First-principles data

## P63/mmc Hf(0001) on Pm-3m TmTl(111)
r²SCAN+rVV10 results
interface separation energy: 2.73 J/m2
minimum interfacial distance: 2.78 Å
contact potential across the interface: 1.73 eV

## Pm-3m SrTiO3(100) on I-42m Ag2ZnSnS4(001)
r²SCAN+rVV10 results
interface separation energy: 0.835 J/m2
minimum interfacial distance: 2.50 Å
interface dipole potential: 0.0295 eV

## hexagonal Al4Pt2Ho3 [P-6, no. 174]
PBEsol results
modulus of elasticity in shear: 48 GPa
elastic modulus: 125 GPa

## orthorhombic ZnMg2SeS2 [Cmc21, no. 36]
HSE06 results
calculated band gap: 3.81 eV

## F-43m CdS(100) on Pnma CsPbBr3(010)
r²SCAN+rVV10 with HSE06 band edges results
E_v(film) - E_v(substrate): -0.872 eV
E_c(film) - E_c(substrate): -0.430 eV

## interface of LaScO3 with CaSnO3, (001) orientation, at the in-plane lattice constant of LaScO3
a dielectric-dependent hybrid+SOC results
remark: this method failed a lab check: barrier for electrons
E_c(second layer) - E_c(first layer): -2.33 eV

## tetragonal RuO2(100)/cubic BaZrO3(100) Schottky contact, fit 3
r²SCAN+rVV10 with HSE06 band edges results
remark: this method failed a lab check: a barrier's change between two metals on one substrate
φ_Bn: 3.12 eV
φ_Bp: 1.56 eV

## tetragonal AgAlS2(101)/rhombohedral BaTiO3(11-20) stack
r²SCAN+rVV10 with HSE06 band edges results
E_v(film) - E_v(substrate): 1.17 eV
E_c(film) - E_c(substrate): 0.697 eV

## cubic TiN(100)/hexagonal Cr2AlC(0001), fit 2
r²SCAN+rVV10 results
interface separation energy: 2.86 J/m2
minimum interfacial distance: 2.05 Å
contact potential across the interface: -1.93 eV

## trigonal Li2ZrF6(10-10)/tetragonal AgTaF6(102) stack
r²SCAN+rVV10 with HSE06 band edges results
E_v(film) - E_v(substrate): -2.74 eV
E_c(film) - E_c(substrate): 1.05 eV

## cubic YRh2(110)/monoclinic Cu2SnS3(010) Schottky contact
r²SCAN+rVV10 with HSE06 band edges results
remark: this method failed a lab check: a barrier's change between two metals on one substrate
φ_Bn: 0.0803 eV
φ_Bp: 0.522 eV

## AuSr on an a-ZrO2 substrate
r²SCAN with HSE06 band edges results
remark: a learned potential made the glass; doubtful
φ_Bp: 4.34 eV